orthorhombic scandium telluride Sc2Te3 [#70], (100) surface, 8.1 Å film; HSE06; surface energy 0.66 J m⁻²
Au3Cu [Pmmn], (100) surface, 11.6 Å film; TASK (remark: doubtful); electronic density of states near the Fermi level (within about 0.2 eV) 0.270 states/eV per atom